Computed values

GaTiTaO$_{6}$ (space group #102) / HSE06 hybrid DFT (remark: without LO-TO splitting) / maximum zone-center phonon frequency (no LO-TO splitting) 862 cm-1
Zr2FeGa8 (space group P4/mmm) / r2SCAN meta-GGA / net magnetization 0.00 Bohr magnetons per atom
Ba122 (space group #139) / r2SCAN meta-GGA / E$_{f}$ -0.68 eV atom⁻¹
YNiHg (space group #63) / r2SCAN meta-GGA / bulk modulus B 82 GPa
HfNbO4 (space group I41md), interstitial Ni / r2SCAN meta-GGA / binding energy for single-Ni insertion -2.51 eV / ΔV$_{rel}$(Ni_i) 6.2 Å^3 / Ni-induced change in net cell magnetic moment (one atom added) 0.00 Bohr magnetons
CrSb$_{2}$S$_{4}$Br (space group #12) / HSE06 hybrid DFT / calculated direct gap E$_{g}$^dir 1.77 eV / calculated band gap with SOC 1.74 eV
TcIn7Hg16Ag8Se32 (space group P1) / r²SCAN+rVV10 / V/N 27.9 A^3/atom
wolframite-type manganese molybdate (space group #13) / r2SCAN meta-GGA / modulus of elasticity in shear 49 GPa / elastic modulus (E) 131 GPa
Mo$_{2}$GaC MAX phase / r2SCAN meta-GGA / Wulff shape elongation 1.38 / ECS flatness 1 / percentage of total facet area from the dominant form in the equilibrium morphology 49 % / mean specific surface energy of the Wulff polyhedron 1.953 J/m2 / formation energy of a 5-nanometer particle 0.081 eV atom⁻¹ / Wulff shape sphericity Ψ 0.94
zincblende aluminum nitride / QSGW / calculated band-gap energy 6.40 eV; vs expt.: band gap 5.34 eV (zincblende)
monoclinic Rb$_{2}$KYF$_{6}$ / r²SCAN+U ΔSCF, scaled to measurement / estimated E$_{abs}$ (Ce³⁺, lowest 4f→5d) 3.96 eV
FeHfI$_{6}$ (space group #163) / HSE06 hybrid DFT / calculated band-gap energy 2.81 eV
GdV$_{2}$O$_{4}$ (space group #62) / r²SCAN+rVV10 / mean specific surface energy of the Wulff polyhedron 1.81 J/m2 / percentage of total facet area from the dominant form in the equilibrium morphology 29 % / ECS flatness 1.03 / Wulff shape elongation 1.03 / Wulff shape sphericity Ψ 0.945 / formation energy of a 5-nanometer particle -2.837 eV atom⁻¹
CaPdAl (space group #57) / r2SCAN meta-GGA / V/N 20.8 A^3/atom
MnFe2Ga3 (space group Cmmm) / r2SCAN meta-GGA / net magnetization 0.00 Bohr magnetons per atom
U$_{2}$Al(10$\bar{1}$1) surface (space group #191) / r2SCAN meta-GGA / surface energy σ 1.41 J/m2
Zn$_{8}$CrTi$_{7}$N$_{16}$ (space group #1) / r²SCANh (remark: the magnetic order is undecided) / maximum on-site magnetic moment 1.60 Bohr magnetons / volume magnetization μ$_{0M}$ 0.06 T / energy of the lowest non-ferromagnetic order relative to the ferromagnetic state 0.0 meV per magnetic atom
Ba$_{2}$Cd$_{2}$(PO$_{4}$)$_{2}$(TeO$_{3}$) (space group #14) / r2SCAN meta-GGA / V/N 15.8 A^3/atom
Zn5Se4S (space group R3m) / r2SCAN meta-GGA / E$_{f}$ -0.87 eV atom⁻¹
Tl$_{3}$BiTe(101) surface (space group #11) / the study of adsorption in HSE06 (starting from r²SCAN's structures) (remark: at this coverage) / E$_{ad}$ of H using HSE06 1.00 eV
indium arsenate (space group #60) / r2SCAN meta-GGA / calculated direct gap E$_{g}$^dir 2.43 eV
Cd4TeSeS2 (space group #121), (110) slab / band alignment in G0W0 (on r²SCAN's bands) / IP (G0W0) 6.76 eV / EA (G0W0, most stable surface) 4.93 eV
Y$_{2}$RhGa (space group #225) / r²SCAN+rVV10 / V/N 21.2 A^3/atom
Nb$_{2}$Co$_{3}$Ge(11$\bar{2}$1) surface (space group #194) / r2SCAN meta-GGA / surface energy σ 2.54 J/m2